Computed values

With BLYP, we obtain for Ni$_{7}$V$_{2}$ in C2/m (on the lattice of Ta2Ni7) a DOS within ~0.2 eV of E$_{F}$ of 1.119 states/eV per atom.
With HSE06 hybrid DFT, we obtain for Re3Fe in P63/mmc a DOS within ~0.2 eV of E$_{F}$ of 0.515 states/eV per atom and a spin polarisation near the Fermi level of -31.99 %.
With DFT-LDA, we obtain for TaAu5 in P4/mmm (+1.5% uniaxial strain along [100]) a DOS within ~0.2 eV of E$_{F}$ of 0.455 states/eV per atom, a total energy per atom referenced to zero strain of 1.392 meV per atom and a tension-positive uniaxial stress of 1.821 GPa.
Calculations on NbPSe in P4/nmm (on the lattice of UPSe) with r2SCAN meta-GGA yield a DOS within ~0.2 eV of E$_{F}$ of 0.733 states/eV per atom.